{"compound": "Zr3TeCl7", "space_group": "P-3m1", "method": "DFT-HSE06", "calculated smallest direct band-gap energy E_g,dir [eV]": 1.86, "calculated fundamental gap including spin–orbit effects [eV]": 1.11}
{"compound": "In2AlSb3", "space_group": "I-4m2", "method": "DFT-HSE06", "calculated smallest direct band-gap energy E_g,dir [eV]": 0.93, "calculated fundamental gap including spin–orbit effects [eV]": 0.69}
{"compound": "In2SnI8", "space_group": "C2/m", "method": "DFT-HSE06", "calculated smallest direct band-gap energy E_g,dir [eV]": 2.48}
{"compound": "FeVMoO7", "space_group": "P-1", "method": "r2SCANh", "calculated smallest direct band-gap energy E_g,dir [eV]": 3.30, "density ρ [g/cm^3]": 3.68, "E_hull (compound itself excluded from the hull) [meV/atom]": -1}
{"compound": "CuIn3P2Te2", "space_group": "P-4m2", "method": "DFT-HSE06", "calculated smallest direct band-gap energy E_g,dir [eV]": 0.80}
{"compound": "LaMoO4", "space_group": "I41/a", "method": "DFT-HSE06", "calculated smallest direct band-gap energy E_g,dir [eV]": 1.90, "density ρ [g/cm^3]": 5.84, "E_hull (compound itself excluded from the hull) [meV/atom]": 25}
{"compound": "Ag2AlBSe4", "space_group": "I-4", "method": "DFT-HSE06", "calculated smallest direct band-gap energy E_g,dir [eV]": 2.41, "calculated fundamental gap including spin–orbit effects [eV]": 2.34, "density ρ [g/cm^3]": 5.39, "E_hull (compound itself excluded from the hull) [meV/atom]": 32}
{"compound": "Ag2ZnSiTe4", "space_group": "I-42m", "method": "DFT-HSE06", "calculated smallest direct band-gap energy E_g,dir [eV]": 0.96}
{"compound": "Bi2Si2O7", "space_group": "C2/m", "method": "DFT-HSE06", "calculated smallest direct band-gap energy E_g,dir [eV]": 3.56, "calculated fundamental gap including spin–orbit effects [eV]": 3.01, "density ρ [g/cm^3]": 6.35, "E_hull (compound itself excluded from the hull) [meV/atom]": 60}
{"compound": "Li2Zn2W2O9", "space_group": "P-3c1", "method": "DFT-HSE06", "calculated smallest direct band-gap energy E_g,dir [eV]": 4.37, "calculated fundamental gap including spin–orbit effects [eV]": 4.32, "density ρ [g/cm^3]": 6.69, "E_hull (compound itself excluded from the hull) [meV/atom]": 46}
{"compound": "Sn2O3", "space_group": "R-3", "method": "DFT-HSE06", "calculated smallest direct band-gap energy E_g,dir [eV]": 3.49}
{"compound": "SrLuCuSe3", "space_group": "Cmcm", "method": "DFT-HSE06", "calculated smallest direct band-gap energy E_g,dir [eV]": 2.18, "calculated fundamental gap including spin–orbit effects [eV]": 1.83}
{"compound": "Gd3CuO6", "space_group": "P-1", "method": "DFT-HSE06", "calculated smallest direct band-gap energy E_g,dir [eV]": 2.53}
{"compound": "Ga2SnTe", "space_group": "I-42d", "method": "DFT-HSE06", "calculated smallest direct band-gap energy E_g,dir [eV]": 0.69, "calculated fundamental gap including spin–orbit effects [eV]": 0.49}
{"compound": "Ba2Ca(BO3)2", "space_group": "C2/m", "method": "DFT-HSE06", "calculated smallest direct band-gap energy E_g,dir [eV]": 5.89}
{"compound": "Pb4Bi2S7", "space_group": "R-3m", "method": "DFT-HSE06", "calculated smallest direct band-gap energy E_g,dir [eV]": 1.01}
{"compound": "Ag2BeSnSeS3", "space_group": "Cm", "method": "DFT-HSE06", "calculated smallest direct band-gap energy E_g,dir [eV]": 1.22}
{"compound": "rhombohedral germanium telluride", "method": "r2SCANh", "calculated smallest direct band-gap energy E_g,dir [eV]": 1.20, "calculated fundamental gap including spin–orbit effects [eV]": 0.71, "density ρ [g/cm^3]": 5.91, "E_hull (compound itself excluded from the hull) [meV/atom]": 45, "observed": "optical gap 0.5 eV, density 6.19 g/cm³ (298 K)"}
{"compound": "InSiSe3", "space_group": "P-31m", "method": "DFT-HSE06", "calculated smallest direct band-gap energy E_g,dir [eV]": 2.10, "calculated fundamental gap including spin–orbit effects [eV]": 1.72}
{"compound": "Zn2GeSe4", "space_group": "I-42m", "method": "HSE06+D3", "calculated smallest direct band-gap energy E_g,dir [eV]": 2.64, "calculated fundamental gap including spin–orbit effects [eV]": 2.49, "density ρ [g/cm^3]": 5.26, "E_hull (compound itself excluded from the hull) [meV/atom]": 5}
{"compound": "Ba3Sc2F12", "space_group": "P4/mbm", "method": "DFT-HSE06", "calculated smallest direct band-gap energy E_g,dir [eV]": 8.61, "calculated fundamental gap including spin–orbit effects [eV]": 8.60}
{"compound": "RbLuO2", "space_group": "R-3m", "method": "DFT-HSE06", "calculated smallest direct band-gap energy E_g,dir [eV]": 5.16}
{"compound": "AgMgCdInTe4", "space_group": "I-4", "method": "r2SCAN+rVV10", "calculated smallest direct band-gap energy E_g,dir [eV]": 1.28}
{"compound": "Ba2V3O9", "space_group": "P21", "method": "r2SCAN+U+rVV10", "calculated smallest direct band-gap energy E_g,dir [eV]": 1.75}
{"compound": "MgCdZn2S4", "space_group": "I-42m", "method": "DFT-HSE06", "calculated smallest direct band-gap energy E_g,dir [eV]": 3.26}
{"compound": "bismuth telluride", "space_group": "Pnma", "method": "HSE06+D3", "calculated smallest direct band-gap energy E_g,dir [eV]": 0.82, "calculated fundamental gap including spin–orbit effects [eV]": 0.24, "density ρ [g/cm^3]": 8.31, "E_hull (compound itself excluded from the hull) [meV/atom]": 46, "observed": "Bi2Te3 (R-3m): smallest direct gap 0.18 eV, band gap 0.15 eV (0 K), density 7.73 g/cm³ (298 K)"}
{"compound": "HgZn2Te3", "space_group": "Cc", "method": "DFT-HSE06", "calculated smallest direct band-gap energy E_g,dir [eV]": 1.43}
{"compound": "NaGdGeO4", "space_group": "Pnma", "method": "DFT-HSE06", "calculated smallest direct band-gap energy E_g,dir [eV]": 5.54, "calculated fundamental gap including spin–orbit effects [eV]": 5.42}
{"compound": "rock-salt PbTe", "space_group": "Fm-3m", "method": "r2SCAN+rVV10", "calculated smallest direct band-gap energy E_g,dir [eV]": 1.03, "observed": "smallest direct gap 0.32 eV (rocksalt, 300 K)"}
{"compound": "SiCCl3F3", "space_group": "P21/c", "method": "DFT-HSE06", "calculated smallest direct band-gap energy E_g,dir [eV]": 6.52, "density ρ [g/cm^3]": 1.36, "E_hull (compound itself excluded from the hull) [meV/atom]": 190}
{"compound": "calcium-ferrite-type CaGa2O4", "space_group": "Pnma", "method": "DFT-HSE06", "calculated smallest direct band-gap energy E_g,dir [eV]": 5.13, "calculated fundamental gap including spin–orbit effects [eV]": 5.04}
{"compound": "RbYZnS3", "space_group": "Cmcm", "method": "DFT-HSE06", "calculated smallest direct band-gap energy E_g,dir [eV]": 3.75}